- ZnGePAs (R3m), (11-20) surface, 3.9 Å film: PBEsol mean nearest-neighbour distance 2.281 Å, slab thickness between the outermost nuclei 2.600 Å, closest atom–atom distance 2.237 Å
- LaPd2Sb2 (P4/nmm, tetragonal), (100) slab, 4.6 Å thick: PBEsol mean nearest-neighbour distance 2.704 Å, slab thickness between the outermost nuclei 3.084 Å, closest atom–atom distance 2.649 Å
- delta-WN (P-6m2, hexagonal), (11-20) slab, 5.7 Å thick: PBEsol mean nearest-neighbour distance 2.090 Å, slab thickness between the outermost nuclei 4.096 Å, closest atom–atom distance 2.069 Å
- TiIrSi2 (Pmn21, orthorhombic), (100) slab, 7.8 Å thick: PBEsol mean nearest-neighbour distance 2.428 Å, slab thickness between the outermost nuclei 6.219 Å, closest atom–atom distance 2.298 Å
- CaCl2 (Fm-3m), (110) surface, 7.0 Å film: PBEsol mean nearest-neighbour distance 2.790 Å, slab thickness between the outermost nuclei 4.793 Å, closest atom–atom distance 2.713 Å
- Ga2PSb (Pmn21), (100) surface, 6.2 Å film: PBE mean nearest-neighbour distance 2.440 Å, slab thickness between the outermost nuclei 4.872 Å, closest atom–atom distance 2.329 Å
- InGaAsSb (R3m, rhombohedral), (11-20) slab, 8.8 Å thick: PBE mean nearest-neighbour distance 2.575 Å, slab thickness between the outermost nuclei 7.202 Å, closest atom–atom distance 2.455 Å
- InGa2AlS6 (Cm), sheet, 2 layers: PBE+D3(BJ) mean nearest-neighbour distance 2.319 Å, geometric thickness (center to center of the outermost atoms) 13.95 Å, avg. interlayer spacing 8.141 Å
- TiPtSiGe (Pmn21, orthorhombic), (100) slab, 7.3 Å thick: PBE mean nearest-neighbour distance 2.482 Å, slab thickness between the outermost nuclei 5.509 Å, closest atom–atom distance 2.352 Å
- rock-salt BaO (Fm-3m, cubic), (001) slab, 8.4 Å thick: r²SCAN mean nearest-neighbour distance 2.712 Å, slab thickness between the outermost nuclei 5.515 Å, closest atom–atom distance 2.667 Å
- TiTaC, slab cut parallel to the (11-20) plane, around 9 angstroms thick, outermost tantalum swapped out for vanadium: PBEsol mean nearest-neighbour distance 2.043 Å, geometric thickness (center to center of the outermost atoms) 7.505 Å, distance from a substituted site to the nearest host atom in the film 1.896 Å
- alpha-Zr (P63/mmc), (10-11) surface, 19.7 Å film: PBE mean nearest-neighbour distance 3.122 Å, slab thickness between the outermost nuclei 17.39 Å, closest atom–atom distance 3.070 Å
- Zr2NiZnGe2 (Immm), (010) surface, 3.8 Å film: PBEsol mean nearest-neighbour distance 2.550 Å, slab thickness between the outermost nuclei 2.150 Å, closest atom–atom distance 2.439 Å
- AgInSn (P3m1, trigonal), (11-20) slab, 6.9 Å thick: r²SCAN mean nearest-neighbour distance 2.810 Å, slab thickness between the outermost nuclei 5.119 Å, closest atom–atom distance 2.774 Å
- Ba2HfO4 (I4/mmm, tetragonal), (001) slab, 13.5 Å thick: PBE mean nearest-neighbour distance 2.291 Å, slab thickness between the outermost nuclei 10.99 Å, closest atom–atom distance 2.068 Å
- orthorhombic GeS, atomically thin sheet, 3L: rev-vdW-DF2 mean nearest-neighbour distance 2.445 Å, geometric thickness (center to center of the outermost atoms) 13.18 Å, avg. interlayer spacing 5.274 Å